| formula | space group | system | theory | remark | extrinsic diffusion activation energy (fixed vacancy concentration) [eV] |
|---|---|---|---|---|---|
| TiC | Fm-3m | In migration by the vacancy mechanism, on C's site, paired with a vacancy of C | optB86b-vdW on r2SCAN geometries | the same calculation in r2SCAN missed its lab check | 2.98 |
| MoC | P-6m2 | iron diffusing by the vacancy mechanism, on C's site, paired with a vacancy of C | optB86b-vdW on r2SCAN geometries | the same calculation in r2SCAN missed its lab check; a lower path may be missing | 2.22 |
| ScAl | Pm-3m | potassium diffusing by the vacancy mechanism, on Sc's site, paired with a vacancy of Sc | optB86b-vdW on r2SCAN geometries | the same calculation in r2SCAN missed its lab check; the whole cell distorts, so it may depend on the cell's size; may not be converged with the cell's size; an upper bound | 1.65 |
| IrAl | Pm-3m | tungsten diffusing by the vacancy mechanism, on Ir's site, paired with a vacancy of Ir | optB86b-vdW on r2SCAN geometries | the same calculation in r2SCAN missed its lab check; may not be converged with the cell's size; a structure wasn't relaxed in its final electronic state; an upper bound | 4.85 |
| Ti₂AlN | P6₃/mmc | calcium diffusing by the vacancy mechanism, on Al's site, paired with a vacancy of Al | optB86b-vdW on r2SCAN geometries | the same calculation in r2SCAN missed its lab check | 0.54 |
| Ru₂Al₃ | I4/mmm | molybdenum diffusing by the vacancy mechanism, on Al's site, paired with a vacancy of Al | optB86b-vdW on r2SCAN geometries | the same calculation in r2SCAN missed its lab check | 0.78 |
| NiAl | Pm-3m | calcium diffusing by the vacancy mechanism, starting from Ca on Ni's site and a vacancy of Ni, whose lowest pair has Ca moved to Al's site | RPBE on r2SCAN geometries | the same calculation in r2SCAN missed its lab check; may not be converged with the cell's size; an upper bound | 2.25 |
| NbC | Fm-3m | beryllium diffusing by the vacancy mechanism, on C's site, paired with a vacancy of C | PBEsol on r2SCAN geometries | the same calculation in r2SCAN missed its lab check; the ideal crystal is unstable in this method; sensitive to the numerical settings | 2.50 |
| RuAl | Pm-3m | cadmium diffusing by the vacancy mechanism, on Al's site, paired with a vacancy of Al | r2SCAN | this method missed its lab check; a structure wasn't relaxed in its final electronic state; an upper bound; the vacancy wasn't relaxed in its final electronic state | 3.13 |
| OsAl | Pm-3m | indium diffusing by the vacancy mechanism, on Os's site, paired with a vacancy of Os | r2SCAN | this method missed its lab check; an upper bound | 2.81 |
| RuTi | Pm-3m | La migration by the vacancy mechanism, starting from La on Ru's site and a vacancy of Ru, whose lowest pair has La moved to Ti's site | r2SCAN | this method missed its lab check; a structure wasn't relaxed in its final electronic state; may not be converged with the cell's size; an upper bound | 3.19 |
| Nb4N3 | I4/mmm | Sc migration by the vacancy mechanism, on Nb's site, paired with a vacancy of Nb | optB86b-vdW on r2SCAN geometries | the same calculation in r2SCAN missed its lab check | 3.65 |
| Ta₂AlC | P6₃/mmc | rhodium diffusing by the vacancy mechanism, on Al's site, paired with a vacancy of Al | optB86b-vdW on r2SCAN geometries | the same calculation in r2SCAN missed its lab check | 0.85 |
| TiN | Fm-3m | osmium diffusing by the vacancy mechanism, on Ti's site, paired with a vacancy of Ti | RPBE on r2SCAN geometries | the same calculation in r2SCAN missed its lab check | 2.94 |
| Pd₂Si | P-62m | copper diffusing by the vacancy mechanism, on Pd's site, paired with a vacancy of Pd | r2SCAN | this method missed its lab check | 0.87 |
| Ni₂Al₃ | P-3m1 | tungsten diffusing by the vacancy mechanism, on Al's site, paired with a vacancy of Al | r2SCAN | this method missed its lab check | 0.95 |
| NbB₂ | P6/mmm | molybdenum diffusing by the vacancy mechanism, on Nb's site, paired with a vacancy of Nb | r2SCAN | this method missed its lab check; the ideal crystal is unstable in this method | 5.50 |
| CuAl₂ | I4/mcm | scandium diffusing by the vacancy mechanism, on Al's site, paired with a vacancy of Al | optB86b-vdW on r2SCAN geometries | the same calculation in r2SCAN missed its lab check; an upper bound | 0.50 |
| RhAl | Pm-3m | germanium diffusing by the vacancy mechanism, on Al's site, paired with a vacancy of Al | optB86b-vdW on r2SCAN geometries | the same calculation in r2SCAN missed its lab check; an upper bound | 1.71 |
| HfB₂ | P6/mmm | zinc diffusing by the vacancy mechanism, on Hf's site, paired with a vacancy of Hf | PBEsol on r2SCAN geometries | the same calculation in r2SCAN missed its lab check; may not be converged with the cell's size; an upper bound | 5.23 |
| V₂N | P-31m | tantalum diffusing by the vacancy mechanism, on V's site, paired with a vacancy of V | optB86b-vdW on r2SCAN geometries | the same calculation in r2SCAN missed its lab check | 2.55 |
| Ni3Si | Pm-3m | K migration by the vacancy mechanism, on Ni's site, paired with a vacancy of Ni | r2SCAN | this method missed its lab check | 0.51 |
| AuAl₂ | Fm-3m | scandium diffusing by the vacancy mechanism, on Al's site, paired with a vacancy of Al | r2SCAN | this method missed its lab check | 0.95 |
| RhSi | Pnma | hafnium diffusing by the vacancy mechanism, on Rh's site, paired with a vacancy of Rh, axes b < a < c | PBEsol on r2SCAN geometries | the same calculation in r2SCAN missed its lab check; may not be converged with the cell's size; an upper bound | 2.47 |
| NbSi₂ | P6₂22 | calcium diffusing by the vacancy mechanism, on Si's site, paired with a vacancy of Si | PBEsol on r2SCAN geometries | the same calculation in r2SCAN missed its lab check | 0.47 |
| NiSi₂ | Fm-3m | iridium diffusing by the vacancy mechanism, starting from Ir on Si's site and a vacancy of Si, whose lowest pair has Ir moved to Ni's site | r2SCAN | this method missed its lab check; may not be converged with the cell's size; an upper bound | 1.63 |
| ZrSi₂ | Cmcm | gold diffusing by the vacancy mechanism, on Zr's site, paired with a vacancy of Zr, axes c < a < b | RPBE on r2SCAN geometries | the same calculation in r2SCAN missed its lab check | 3.31 |
| HfC | Fm-3m | yttrium diffusing by the vacancy mechanism, on Hf's site, paired with a vacancy of Hf | r2SCAN | this method missed its lab check; a lower path may be missing | 4.45 |
| TaN | P-6m2 | Li migration by the vacancy mechanism, on Ta's site, paired with a vacancy of Ta | PBEsol on r2SCAN geometries | the same calculation in r2SCAN missed its lab check; a structure wasn't relaxed in its final electronic state | 2.22 |
| NbN | P-6m2 | Ge migration by the vacancy mechanism, on Nb's site, paired with a vacancy of Nb | r2SCAN | this method missed its lab check | 2.06 |
| Ti₂AlC | P6₃/mmc | magnesium diffusing by the vacancy mechanism, on Al's site, paired with a vacancy of Al | r2SCAN | this method missed its lab check | 0.87 |
| Mo₃Si | Pm-3n | lithium diffusing by the vacancy mechanism, on Mo's site, paired with a vacancy of Mo | r2SCAN | this method missed its lab check | 2.28 |